Within DFT-PBE, HfZrSi2O8 (Pm) is found to have an average distance from Si to its 5 nearest neighbors of 1.750 angstrom.